Calculated properties

| formula | system | functional | remark | lg of the substrate-to-substrate uptake rate ratio, Co(0001) divided by HfO$_{2}$, T = 250 °C | lg of the substrate-to-substrate uptake rate ratio, Co(0001) divided by HfO$_{2}$, T = 400 °C |
|---|---|---|---|---|---|
| bare Co(0001) versus amorphous HfO2 with 6.7 OH per nm² | initial uptake of MoO2Cl2 after the inhibitor 3-hexyne (100 Pa; a layer with a one-molecule gap in each cell wherever it stays), precursor at 10 Pa | transition-state theory on optB88-vdW//r2SCAN+rVV10 (no better than guessing on published processes) | r2SCAN+rVV10 missed its lab check on sticking probabilities; first steps on ideal surfaces, not a film's selectivity; one patch of a glass that a learned potential made; this approach missed its lab check on selectivity; uptake on Co(0001) may be too high | 0.0 | -0.2 |